First-principles data

[HSE06] ordered AgAlS0.5Te1.5 (C2), O incorporated on the S sublattice (O_S), 1 in 4: theoretical maximum gap around the Fermi energy = 2.225 eV, theoretical electronic gap between occupied and empty levels = 2.225 eV